Calculated properties

Ru at the Σ9 symmetric tilt GB in fcc Cu with boundary plane (114) and tilt axis [1-10] (solute coverage 0.92 atoms/nm²) was studied in RPBE (remark: the same calculation in r2SCAN missed its lab check; a lower structure may exist), where its segregation energy from its most stable site in bulk Cu (negative if bound) (most stable site) equals -0.11 eV.